First-principles data

1. ordered In₀.₅Ga₀.₅As₀.₇₅Sb₀.₂₅ (space group R3m), Si-for-Ga substitution (Si_Ga) (site 2 of 2), 1 in every 8 substituted: DFT-PBE (remark: doubtful: it includes the strain energy of another functional's geometry) energy of substitution 1.21 eV
2. Ge₂COS (space group Cc): DFT-PBE V/N 18.3 Å³ per atom